Calculated properties

compound & symmetry & case & theory & result \\
\hline
(101) Ta$_4$RhCo surface & P4/mcc & t$_{film}$ = 7.8 Å & r²SCAN & density of electronic states g(E) within roughly 0.2 eV on either side of the Fermi level 0.985 states/eV per atom \\
KGaSe2 & C2/c & (001) surface, 21.4 Å film & optB88-vdW & conduction band minimum below the vacuum level 2.76 eV \\